DFT results

When CdGeS2 [P4/mmm] (on the lattice of MgGeS2) is calculated with PET-OMat-S (machine-learned potential), the elastic modulus C44 is 25.30 GPa, the VRH Poisson's ratio is 0.310, the longitudinal sound velocity vl (polycrystalline) is 5.156 km s⁻¹, the isotropic aggregate VS is 2.706 km s⁻¹ and the θD from elastic constants is 337.4 K.
When BaMgAg2As2O8 [P-3] is calculated with MACE-MPA-0 (machine-learned potential), the elastic modulus C44 is 25.34 GPa, the VRH Poisson's ratio is 0.333, the longitudinal sound velocity vl (polycrystalline) is 4.524 km s⁻¹, the isotropic aggregate VS is 2.264 km s⁻¹ and the θD from elastic constants is 311.9 K.
When HfIr3 [Pm-3m] is calculated with LDA, the elastic modulus C44 is 236.7 GPa, the VRH Poisson's ratio is 0.269, the longitudinal sound velocity vl (polycrystalline) is 5.141 km s⁻¹, the isotropic aggregate VS is 2.888 km s⁻¹ and the θD from elastic constants is 389.6 K.
When TaPd7 [I4/mmm] is calculated with EAM (force field), the elastic modulus C44 is 70.96 GPa, the VRH Poisson's ratio is 0.418, the longitudinal sound velocity vl (polycrystalline) is 4.136 km s⁻¹, the isotropic aggregate VS is 1.549 km s⁻¹ and the θD from elastic constants is 211.4 K.